DFT results

formula & space group & case & experimental value & theory & remark & result \\
\hline
rock-salt MgSe & Fm-3m & - & a = 5.45 Å (rock-salt, 298 K), density 4.2 g/cm³ (rock salt) & PBE & - & lattice constant a 5.504 Å; density 4.113 g/cm³; mean distance to the nearest neighbour 2.752 Å \\
Ta2W2Se7Te & P1 & +0.8% uniaxial strain along [001] & - & r²SCAN+D3(BJ) & doubtful: the cells may differ in a second way, such as a distortion that only some of them made, so their differences needn't come from the stated change & density of states within about 0.4 eV of the Fermi level 0.441 states/eV per atom; energy relative to the unstrained cell 0.062 meV/atom \\
MoReS₂Te₂ & Imm2, no. 44 & +2% biaxial strain in the (010) plane & - & PET-MAD-S 1.6 (machine-learned potential) & - & energy relative to the unstrained cell 5.781 meV/atom; mean in-plane stress, positive in tension 2.040 GPa \\
NaLiTa₂O₆ & R3, no. 146 & - & - & MACE-MPA-0 (machine-learned potential) & without LO-TO splitting & top optical phonon 917 cm-1 \\